Simulation summary

We ran DFT (r2SCAN) on a dilute Sb dopant in Fe₂Si (space group P-3m1, no. 164) (remark: it replaces Si; with a chemical potential of -0.39 eV for the replaced atom) and found that its heat of solution from its element is 2.34 eV.
We ran DFT (r2SCAN) on a neutral missing phosphorus atom (VP) in CrVO4-type InPO₄ (phosphorus-rich environment) and found that its unrelaxed formation energy is 16.36 eV and its change of net moment is 1 μB.